crystal & symmetry & theory & result \\
\hline
Be5Se2Te3 & I-4m2 & MS2 & energy of formation -0.62 eV/atom \\
Mg2Zn3S4Te & R3m & PBEsol & volume 22.2 Å³/atom \\